| Formula | System | Functional | Remark | Activation barrier (from the adsorbed state) [eV] |
|---|---|---|---|---|
| methyl-terminated amorphous SiO2 with residual OH (2.8 Si-CH3 and 1.4 OH per nm²), a model of SiOCH | reaction O-H* + Al(iBu)3 → O-Al(iBu)2* + isobutane (Al(iBu)3 = triisobutylaluminium), lateral cell area: 1.45 nm² | r²SCAN+rVV10 | this method missed its lab check on barriers; crowded by its periodic images; one patch of a glass that a learned potential made; the slab may have a lower form | 0.30 |